DFT results

Q: What does r2SCAN give for W3Mo5N8 (P3m1, No. 156) (under uniaxial strain of +2.4% in the [0001] direction)?
A: The DOS near EF (about ±0.4 eV) is 0.363 states/eV per atom, the E_strain is 11.52 meV per atom and the σ_uniaxial (tensile > 0) is 15.38 GPa.

Task: estimate the PBEsol result for In3Cu5O4 (Cm) (-1% biaxial strain in the (010) plane) (remark: doubtful: the average over energy may be far from the value at the Fermi level itself, and can even change the other way).
Answer: DOS near EF (about ±0.4 eV) 0.200 states/eV per atom

Task: estimate the PBE result for Cu6InAuS4 (R-3, No. 148) (remark: doubtful).
Answer: DOS near EF (about ±0.4 eV) 0.191 states/eV per atom

Q: What does PBE give for MoTa2VO8 (Cm, No. 8) ((001) in-plane biaxial strain of +1%)?
A: The DOS near EF (about ±0.4 eV) is 0.311 states/eV per atom, the spin polarisation near the Fermi level is -17.26 %, the largest local spin magnetic moment μ_spin is 1.459 μB, the E_strain is 2.047 meV per atom and the average of the two in-plane principal stresses (tension taken as positive) is 1.657 GPa.

Q: What does SCAN give for ReW2O9 (P-3m1, No. 164)?
A: The DOS near EF (about ±0.4 eV) is 0.141 states/eV per atom.

Task: estimate the r2SCAN+rVV10 result for HgBi2 (Fmmm, No. 69).
Answer: DOS near EF (about ±0.4 eV) 0.379 states/eV per atom

Task: estimate the WC result for MgCo6Ge3Si3 (P-6m2, No. 187) ((0001) in-plane biaxial strain of +2.4%).
Answer: DOS near EF (about ±0.4 eV) 0.544 states/eV per atom

Q: What does PBE give for filled skutterudite YOs4P12 (remark: doubtful)?
A: The DOS near EF (about ±0.4 eV) is 0.212 states/eV per atom.